rock-salt YAs by PBEsol → K_0 83 GPa
L10 FeNi [P4/mmm], -1% biaxial strain in the (001) plane by LDA (VWN) → N(E) within ~0.2 eV of E_F 0.713 states/eV per atom, average band velocity magnitude at E_F 4.167 10⁵ m/s, near-E_F spin polarization -15.79 %, largest single-site spin moment (m_max) 2.424 μB [experimental value: unstrained Fe0.5Ni0.5 (alloy, Fm-3m): ordered moment 2.54 μB (single crystal, for Fe, 300 K, disordered, neutron scattering)]
monoclinic Zr2SiGe3N8 [Cm] by HSE06@PBE → calculated E_g 2.13 eV
orthorhombic TiMnGa2 [Cmmm] by r2SCAN (remark: doubtful: it includes the strain energy of another functional's geometry) → formation energy -0.36 eV/atom
orthorhombic Fe14CoNi [Cmmm], (001) biaxial strain, ε_∥ = +2%, ε_⊥ = 0 by PBE → magnetic moment per atom 2.34 μB/atom
CdNi2Cl6, sheet, on the lattice of MnNi2Cl6 by PBEsol → mean distance to the closest neighbouring atom 2.376 Å, thickness excluding van der Waals radii 2.931 Å, average Cd-site bond length (6 nearest neighbors) 2.579 Å
tetragonal Ga2AlAs3 [I-4m2] by LDA → electron effective mass m* 0.06 m0
hexagonal Ni6BSn2 [P-62m] by MACE-MPA-0 (machine-learned potential) → elastic constant C44 64.04 GPa, Poisson's ratio ν_H in the Hill approximation 0.379, polycrystalline longitudinal sound velocity 4.723 km/s, aggregate shear-wave velocity V_S 2.087 km/s, Debye temperature derived from elastic moduli 301.6 K
cubic perovskite PbZrO3 by PBE → D_calc 7.848 g/cc, a-axis lattice constant 4.185 Å, average Zr-site bond length (6 nearest neighbors) 2.092 Å [experimental value: density 7.9826 g/cm³ (cubic perovskite, 520 K, X-ray density from lattice constant), a = 4.16 Å (cubic perovskite, paraelectric, 523 K)]
CdZn3Se2Te2 [Pm], at 1.5 GPa by r2SCAN → calculated minimum vertical band gap 1.206 eV
C36 TiCo2, +2% strain applied along the [0001] axis by PBEsol → N(E) within ~0.4 eV of E_F 1.405 states/eV per atom, near-E_F spin polarization -10.68 %, largest single-site spin moment (m_max) 0.437 μB, ΔE vs. the undeformed cell 4.720 meV per atom, applied uniaxial stress (σ > 0 for tension) 6.250 GPa
tetragonal Pd3Ni3Mn2N2 [P4mm], -1.6% strain applied along the [001] axis by PBE → average strain perpendicular to the loading direction 0.526 %
trigonal GaAlNP [P3m1], -1.2% strain applied along the [11-20] axis by PBEsol → ΔE vs. the undeformed cell 0.909 meV per atom, applied uniaxial stress (σ > 0 for tension) -1.295 GPa
BiAsTa2O4S4, two-dimensional (2D) nanosheet by PBEsol (remark: doubtful) → VBM depth below vacuum 6.28 eV
tetragonal LuRbTe2 [I4/mcm] by PBEsol → electron effective mass m* 0.84 m0
monoclinic Ta4HfC5 [C2/m] by PBEsol → average Hf-site bond length (6 nearest neighbors) 2.268 Å
NbReS2Te2 [P-6m2] by r2SCAN+rVV10 → N(E) within ~0.2 eV of E_F 0.940 states/eV per atom
tetragonal Ba2ZrSnO6 [P4/mmm] by rigid-ion Morse (force field) → K_0 167 GPa
trigonal ZrSi2C3 [P3m1] by SevenNet-0 (machine-learned potential) → G_H 56.35 GPa, polycrystalline Young's modulus (Hill) 154.1 GPa, elastic constant C11 314.0 GPa, elastic constant C12 134.1 GPa, elastic constant C13 116.4 GPa, elastic constant C33 376.8 GPa
monoclinic Hf2TiVO8 [Cm] by PBEsol → formation energy -3.07 eV/atom
CuCl2, sheet by PBE (remark: doubtful) → conduction band minimum below the vacuum level 6.37 eV
tetragonal Ca3Hf3Cd2C2 [P-4m2], +1.5% equibiaxial strain in (001) by r2SCAN → calculated E_g 0.00 eV
tetragonal OsPt2Ni [P4/mmm] by PBEsol → ρ_0λ within the basal plane 4.861 10⁻¹⁶ Ω m², ρλ along the c-axis 5.401 10⁻¹⁶ Ω m², Poisson's ratio ν_H in the Hill approximation 0.310, polycrystalline longitudinal sound velocity 5.023 km/s, aggregate shear-wave velocity V_S 2.635 km/s, Debye temperature derived from elastic moduli 367.1 K
monoclinic Ge2SiN4 [P21/m], +2% strain applied along the [100] axis by optB86b-vdW → calculated E_g 2.72 eV